DFT results

With MACE-MPA-0 (machine-learned potential), we obtain for Pb2HfTiO6 (space group P4mm) a lowest optical phonon frequency at Γ (imaginary shown as negative) of -93.03 cm^-1.